First-principles data

B2 MgSc (fixed MgLu cell) was studied in DFT-r2SCAN, where its DOS within ~0.2 eV of E_F equals 1.107 states/eV per atom and its Fermi velocity averaged over the Fermi surface equals 3.742 10⁵ m/s.
beta-NiZn (Pm-3m, no. 221) was studied in optB86b-vdW, where its DOS within ~0.2 eV of E_F equals 0.588 states/eV per atom and its Fermi velocity averaged over the Fermi surface equals 4.821 10⁵ m/s.